Compound; System; Functional; Remark; Fermi-level-referenced Al 2p binding energy (calibrated with one measured line) [eV]
amorphous Al2O3 between Mo(110) electrodes; "Al atom (bonded to 2 O at 1.88 Å and 4 Mo at 2.66 to 3.09 Å; 2.2 Å into the amorphous Al2O3 from the electrode's outer plane) in a stack"; r2SCAN ΔSCF; "atoms' shifts narrowly missed their lab check; one small model of the interface; the stack has a lower, rebuilt form; the oxide's binding energies are probably too high"; 73.77
TaN(001)/a-Al2O3/TaN(001) stack; "Al atom (bonded to 5 O at 1.84 to 2.15 Å and 1 N at 2.00 Å; 1.9 Å into the amorphous Al2O3 from the electrode's outer plane) in a stack"; LAK ΔSCF on r2SCAN geometries; "atoms' shifts narrowly missed their lab check; one small model of the interface; the stack has a lower, rebuilt form; the oxide's binding energies are probably too high"; 75.41